formula	system	method	remark	result
amorphous-phase Ga2O3	O atom (bonded to 3 Ga; 3.65 Å from the defect) at interstitial H (charge -1; as H on metal; nearest metals Ga at 1.7 Å, Ga at 1.8 Å, Ga at 2.6 Å, Ga at 3.2 Å and Ga at 3.4 Å)	HSE06 on r2SCAN geometries	such values missed their lab check; a learned potential made the glass; usually not the lowest form at this charge	¹⁷O quadrupolar coupling constant C_Q 4.08 MHz
InGaZnO4 quenched into the amorphous state at 270 K ps⁻¹	O atom (bonded to 2 In and 2 Zn at 1.97 to 2.19 Å), quenched structure 5, no defects	LAK on r2SCAN geometries	such values missed their lab check; a learned potential made the glass	¹⁷O quadrupolar coupling constant C_Q -1.84 MHz
amorphous oxide with a metal composition of In:Ga:Zn = 1:3:6	O atom (bonded to 1 In and 2 Zn; to 1 In and 3 Zn without the defect; 1.82 Å from the defect) at an O vacancy (charge +2; the missing O was bonded to 1 In and 2 Zn; nearest metals In at 2.1 Å, Zn at 2.3 Å, Zn at 3.0 Å, Ga at 3.3 Å and Zn at 3.4 Å)	HSE06 on r2SCAN geometries	such values missed their lab check; a learned potential made the glass	¹⁷O quadrupolar coupling constant C_Q -4.94 MHz
amorphous In-Ga-Zn oxide (In:Ga:Zn = 2:1:1)	O atom (bonded to 3 In and 1 Zn at 1.97 to 2.34 Å), defect-free, quenched sample 3	HSE06 on r2SCAN geometries	such values missed their lab check; a learned potential made the glass	¹⁷O quadrupolar coupling constant C_Q -2.21 MHz
amorphous oxide with a metal composition of In:Ga:Zn = 2:2:1	O atom (bonded to 2 In and 2 Zn at 1.93 to 2.31 Å), quenched structure 1, no defects	LAK on r2SCAN geometries	such values missed their lab check; a learned potential made the glass	¹⁷O quadrupolar coupling constant C_Q 2.77 MHz
amorphous InGaO_x (In/Ga = 3/1)	O atom (bonded to 3 In; 2.73 Å from the defect) at an O vacancy holding two H (charge +2; as one H on metal and a hydroxyl; the missing O was bonded to 3 In; nearest metals In at 1.8 Å, In at 2.2 Å, In at 2.3 Å, In at 3.7 Å and In at 3.7 Å)	LAK on r2SCAN geometries	such values missed their lab check; a learned potential made the glass	¹⁷O quadrupolar coupling constant C_Q 5.66 MHz
amorphous In-Ga-Zn oxide (In:Ga:Zn = 3:1:2)	O atom (bonded to 2 In, 1 Ga and 1 Zn; to 1 In, 1 Ga and 1 Zn without the defect; 3.27 Å from the defect) at an O vacancy holding one H (charge +1; as H on metal; the missing O was bonded to 3 In; nearest metals In at 2.0 Å, In at 2.3 Å, In at 2.5 Å, Zn at 3.6 Å and In at 3.7 Å)	HSE06 on r2SCAN geometries	such values missed their lab check; a learned potential made the glass	¹⁷O quadrupolar coupling constant C_Q -3.56 MHz
amorphous InGaO_x (In/Ga = 1/1)	O atom (bonded to 2 In and 2 Ga at 1.92 to 2.28 Å), quenched structure 1, no defects	r²SCAN	such values missed their lab check; a learned potential made the glass	¹⁷O quadrupolar coupling constant C_Q -2.63 MHz; quadrupolar asymmetry parameter η_Q 0.81
amorphous oxide with a metal composition of In:Ga:Zn = 1:3:2	O atom (neighbours Ga at 1.89 Å (which has 3 O), Zn at 1.98 Å (4 O), Zn at 2.06 Å (5 O), Zn at 2.08 Å (5 O); 2.72 Å from the defect) at an O vacancy (charge 0; the missing O was bonded to 3 Ga; nearest metals Ga at 1.4 Å, Ga at 1.6 Å, Ga at 3.3 Å, Zn at 3.3 Å and Zn at 3.3 Å)	r²SCAN	such values missed their lab check; a learned potential made the glass	¹⁷O quadrupolar coupling constant C_Q 3.16 MHz; quadrupolar asymmetry parameter η_Q 0.28
amorphous oxide with a metal composition of In:Ga:Zn = 10:1:1	O atom (bonded to 2 In and 1 Ga at 1.86 to 2.14 Å), quenched structure 1, no defects	HSE06 on r2SCAN geometries	such values missed their lab check; a learned potential made the glass	¹⁷O quadrupolar coupling constant C_Q 4.45 MHz
amorphous oxide with a metal composition of In:Ga:Zn = 4:2:3	O atom (bonded to 1 In, 2 Ga and 1 Zn; 3.28 Å from the defect) at interstitial H (charge -1; as a hydroxyl; nearest metals Zn at 2.4 Å, Ga at 2.5 Å, Zn at 3.0 Å, In at 3.2 Å and Ga at 3.3 Å)	LAK on r2SCAN geometries	such values missed their lab check; a learned potential made the glass; it may ionize in a larger cell; metals trap two of the electrons, and in HSE06 such forms are almost never as stable as charge +1; includes a lasting rearrangement of the glass	¹⁷O quadrupolar coupling constant C_Q -2.30 MHz
amorphous In-Ga-Zn oxide (In:Ga:Zn = 5:1:6)	O atom (bonded to 1 In and 3 Zn; 3.65 Å from the defect) at interstitial H (charge -1; as a hydroxyl; nearest metals Zn at 2.3 Å, In at 2.6 Å, In at 2.8 Å, Zn at 2.9 Å and In at 2.9 Å)	LAK on r2SCAN geometries	such values missed their lab check; a learned potential made the glass; it may ionize in a larger cell; metals trap two of the electrons, and in HSE06 such forms are almost never as stable as charge +1	¹⁷O quadrupolar coupling constant C_Q -2.54 MHz
amorphous InZnO_x (In/Zn = 2/1)	O atom (bonded to 2 In and 1 Zn at 1.95 to 2.11 Å), quenched structure 2, no defects	HSE06 on r2SCAN geometries	such values missed their lab check; a learned potential made the glass	¹⁷O quadrupolar coupling constant C_Q 4.60 MHz
amorphous oxide with a metal composition of In:Ga:Zn = 1:1:2	O atom (bonded to 2 In, 1 Ga and 1 Zn; 2.99 Å from the defect) at an O vacancy (charge 0; the missing O was bonded to 1 In, 1 Ga and 2 Zn; nearest metals Zn at 1.8 Å, Ga at 2.1 Å, In at 2.5 Å, Zn at 2.6 Å and Zn at 2.9 Å)	r²SCAN	such values missed their lab check; a learned potential made the glass	¹⁷O quadrupolar coupling constant C_Q -2.74 MHz; quadrupolar asymmetry parameter η_Q 0.56
amorphous oxide with a metal composition of In:Ga:Zn = 1:1:4	O atom (bonded to 2 Ga and 2 Zn; to 1 Ga and 3 Zn without the defect; 2.40 Å from the defect) at an O vacancy holding one H (charge +1; as H on metal; the missing O was bonded to 1 Ga and 3 Zn; nearest metals Ga at 1.7 Å, Zn at 1.9 Å, Zn at 2.5 Å, Zn at 2.6 Å and Zn at 3.2 Å)	HSE06 on r2SCAN geometries	such values missed their lab check; a learned potential made the glass; includes a lasting rearrangement of the glass	¹⁷O quadrupolar coupling constant C_Q -2.61 MHz
amorphous InZnO_x (In/Zn = 1/1)	O atom (bonded to 3 In and 1 Zn; 3.30 Å from the defect) at an O vacancy (charge 0; the missing O was bonded to 2 In and 1 Zn; nearest metals Zn at 1.7 Å, In at 1.7 Å, In at 2.1 Å, In at 3.2 Å and In at 3.4 Å)	r²SCAN	such values missed their lab check; a learned potential made the glass	¹⁷O quadrupolar coupling constant C_Q 1.60 MHz; quadrupolar asymmetry parameter η_Q 0.46